compound & space group & case & theory & remark & result \\
\hline
Ni5Si2 & C2/c, monoclinic & - & r2SCAN & - & mean first-shell distance at the Ni site 2.384 Å \\
Ni2FeGaN & P4/mmm, tetragonal & - & r2SCAN & - & C13 110.9 GPa; C33 386.1 GPa; C44 67.31 GPa; largest single-site spin moment (m_max) 2.280 μB; Poisson's ratio ν_H in the Hill approximation 0.312; longitudinal sound velocity v_l (polycrystalline) 6.256 km/s \\
Ag2InGaS4 & P-3m1, trigonal & - & HSE06 & - & calculated bandgap energy 1.91 eV \\
TiMo3V2N6 & P3m1, trigonal & - & vdW-DF2 & - & electronic density of states near the Fermi level (within about 0.4 eV) 0.560 states/eV per atom \\
FeNi2Au & R-3m, rhombohedral & - & OFR2 & - & calculated bandgap energy 0.00 eV \\
HfTaNb2Ni4Si8 & I4mm, tetragonal & non-spin-polarized & HSEsol & doubtful: it includes the strain energy of another functional's geometry & ΔE relative to the ferromagnetic (FM) start 141.1 meV per Ni atom \\
PbZrN2 & R-3m & - & PET-OMAD-S (machine-learned potential) & - & B_0 151 GPa \\
C12H8O4S4 & C2221, orthorhombic & ε_biax = +2.4% in the (001) plane & rVV10 & - & energy difference ΔE with respect to the unstrained lattice 1.968 meV atom⁻¹; ⟨σ_∥⟩ (tension positive) 1.035 GPa \\